We ran MS-B86bl on orthorhombic MgNiSi(1 1 0) in #62 (10.1 Å film) and found that its work function is 4.10 eV. We ran optB86b-vdW on orthorhombic HfMoGe(0 0 1) in #62 (4.1 Å film) and found that its work function is 4.52 eV. We ran r²SCAN+SOC on tetragonal V7Rh(1 0 0) in #139 (4.2 Å film) and found that its work function is 4.63 eV. We ran DFT (LDA) on the (001) surface of rock-salt ZrN in Fm-3m (6.8 Å film) and found that its work function is 2.48 eV. As measured, ZrN (Fm-3m) has a work function of 3.9 eV.